DFT results

Within r²SCAN, NaGa$_{2}$AlF$_{6}$ (Fm$\bar{3}$m, No. 225) is found to have an atomic volume of 13.3 A^3/atom.